First-principles data

With HISS, we obtain for Ti₄Fe₂Ir₄Pd₂Zn₃Ga (space group Fmm2) (remark: doubtful: it includes the strain energy of another functional's geometry) an excess enthalpy over a mechanical mixture of P4̄m2 Ti₂FeIr₂PdZn₂ and P4̄m2 Ti₂FeIr₂PdGa₂ of -20.55 meV/atom.